Calculated properties

We ran r2SCAN+U on Ca2Mn3O8 [C2/m] and found that its formation energy is -2.43 eV/atom. We ran r2SCAN+rVV10 on a (02-21)-oriented In₂SnBr₆ surface [R3] and found that its surface energy is 0.20 J/m2. We ran r²SCAN on MgRh₂Te₄ [C2/m] and found that its formation energy is -0.44 eV/atom. When monoclinic FeAsO₄ (ion: Cu, by: interstitial, directions: 1) is calculated with a learned potential (on structures that it relaxed and DFT didn't), the migration barrier for interstitial Cu along the easiest path, by a learned potential is 0.673 eV. We ran r2SCAN+U on Ni₂Fe₃Nb(PO₄)₆ [R3] and found that its density is 3.61 g/cm³ and its energy above competing phases is 26 meV/atom. When Ag₂CdSiTe₃Se [P1] is calculated with r²SCAN, the theoretical band gap is 1.05 eV. We ran r2SCAN+U on a (011)-oriented monoclinic Li₂Fe(SO₄)₂ surface and found that its adsorption energy of H2O on a metal or metalloid ion is -1.00 eV, its adsorption energy of CO on a metal or metalloid ion is -0.49 eV and its adsorption energy of CO on a metal or metalloid ion less that of H2O is 0.52 eV. When MnGa₃₁Sb₂₄As₈ [Cm] is calculated with r2SCAN+rVV10, the shear modulus is 32 GPa and the Young's modulus is 82 GPa. We ran r2SCAN+rVV10 on the (100) surface of antiperovskite Ca3PbO [Pm-3m] (remark: may be polar) and found that its surface energy is 1.16 J/m2. When Ga₂Te₃ [Cc] is calculated with r2SCAN+rVV10, the energy of the cheapest swap of two unlike atoms is 2.25 eV. When MoPt₁₅B₁₆ [Cm] is calculated with r²SCAN, the theoretical band gap is 0.00 eV. We ran HSE06+D3 on Sc₁₅In₁₆ZrS₄₈ [P1] and found that its volume is 22.4 Å³/atom.